Ti6IrCu [Pm-3] by MACE-MPA-0 (machine-learned potential) → volume 15.4 Å³/atom